Calculated properties

| compound | case | method | remark | interfacial separation (outermost film cations to first electrode plane) [Å] | first-layer buckling of the electrode [Å] | Bader charge summed over the near half of the electrode, per interface area [e/nm²] | mean QTAIM charge of the outermost O atoms in the film [e] | signed distance from the film's outermost cation plane to its outermost oxygen atom (outward positive) [Å] |
|---|---|---|---|---|---|---|---|---|
| a shorted capacitor of polar (Pca21) Hf0.5Zr0.5O2 (111) between Pt(111) electrodes | 6 cation planes thick, ordered alloy, fcc Pt strained to fit the film, abrupt single-domain model, polarization counted from cubic fluorite, with Y in place of all the outermost cations and 1/2 O removed for each outermost cation at its top interface, polarized away from the top interface, at the interface that the polarization points away from | r2SCAN+rVV10 | not checked against measurements; the film reconstructed here | 2.93 | 0.39 | -0.58 | -1.20 | 1.02 |